At the HSE06 level, a pyrite-type zinc diselenide(110) slab (t_film = 6.7 Å) shows a calculated band gap of 1.65 eV.